Calculated properties

an O vacancy in amorphous InGaZnO4 of low density (5.53 g/cm³), Fermi level at the conduction band minimum, against ½O2 by HSE06 hybrid DFT (remark: a learned potential made the glass; not checked against measurements) → std. dev. of formation energy over sites, q = +2 0.62 eV